DFT results

DFT (r2SCAN) run on WSrON₂ (Pca2₁, #29) finished: e⁻ polaron eff. mass = 1.3 m₀